- Sr₆S₅Se (C2/m), (010) surface plane, t_film = 19.1 Å: r2SCAN+rVV10 surface energy σ 1.06 J/m^2
- In₅Te₂SeS₂ (R-3m), (11-20) surface plane, t_film = 6.2 Å: r²SCAN workfunction 4.72 eV
- Ir₂MoMg (P4/mmm), ruthenium replacing iridium (RuIr), sublattice concentration 1/16: mBEEF DOS near EF (about ±0.4 eV) 0.597 states/eV per atom
- IrGe₄ (P3₁21), tin replacing germanium (SnGe) (site 2 of 3), sublattice concentration 1/24: HSE DOS near EF (about ±0.4 eV) 0.170 states/eV per atom
- Al₂MgSe₄ (I-42m): r²SCAN average volume per atom 25.2 A^3/atom
- W₄Ta₅ (I4/mmm): HISS theoretical bandgap energy 0.00 eV
- AlInBP₃ (P3m1), (11-20) surface plane, t_film = 7.4 Å: r²SCAN surface energy σ 0.47 J/m^2
- Zn₃Be₂Se₅ (R3m), (11-20) surface plane, t_film = 5.8 Å: sX-LDA conduction band minimum below the vacuum level 3.92 eV
- Zr6Zn5In (Immm): GGA-PBEsol DOS near EF (about ±0.4 eV) 0.760 states/eV per atom, GH 39.24 GPa, aggregate Young's modulus Y (VRH) 105.3 GPa, ν (Hill average) 0.342, polycrystalline longitudinal elastic wave velocity vl 4.683 km/s, transverse sound velocity vt of the polycrystalline aggregate 2.296 km/s
- LuYO₃ (R3c), (11-20) surface plane, t_film = 5.7 Å: GGA-PBEsol ionization potential (IP) 5.58 eV
- NaCsPo (P4/nmm), (100) surface plane, t_film = 5.4 Å: GGA-PBEsol surface energy σ 0.23 J/m^2
- WTaSe₄ (Pmma), neutral tungsten-site vacancy (VW), 24-atom supercell, elemental reference states: r2SCAN+rVV10 E_f 3.46 eV